Calculations on monoclinic BaMnPuSe₄ (P2₁/m) with r2SCAN+rVV10 yield a mean Bader charge (Ba) of 1.46 e, a mean Bader charge (Mn) of 1.01 e, a mean Bader charge (Pu) of 1.75 e and a mean Bader charge (Se) of -1.05 e.

With r²SCAN, we obtain for hexagonal Mn₂Ni₃Si (P6₃/mmc) a mean Bader charge (Mn) of 0.75 e, a mean Bader charge (Ni) of -0.55 e and a mean Bader charge (Si) of 0.17 e.

With r²SCAN, we obtain for tetragonal LaRuPF (P4/nmm) a mean Bader charge (La) of 1.87 e, a mean Bader charge (Ru) of -0.27 e, a mean Bader charge (P) of -0.75 e and a mean Bader charge (F) of -0.85 e.

Calculations on orthorhombic Ca₃GaP₃ (Pnma) with r²SCAN yield a mean Bader charge (Ca) of 1.43 e, a mean Bader charge (Ga) of 0.70 e and a mean Bader charge (P) of -1.67 e.

With r²SCAN, we obtain for orthorhombic La₂Ni₄In₅ (Fmmm) a mean Bader charge (La) of 1.48 e, a mean Bader charge (Ni) of -0.65 e and a mean Bader charge (In) of -0.07 e.

With r2SCAN+U, we obtain for KFeSiO4 (P63) a mean Bader charge (K) of 0.88 e, a mean Bader charge (Fe) of 1.89 e, a mean Bader charge (Si) of 3.32 e and a mean Bader charge (O) of -1.52 e.

With r²SCAN, we obtain for monoclinic Ca₃Pd₄Si₂ (C2/m) a mean Bader charge (Ca) of 1.41 e, a mean Bader charge (Pd) of -1.15 e and a mean Bader charge (Si) of 0.18 e.

Calculations on orthorhombic ScMgCo (Cmcm) with r²SCAN yield a mean Bader charge (Sc) of 1.41 e, a mean Bader charge (Mg) of 0.33 e and a mean Bader charge (Co) of -1.74 e.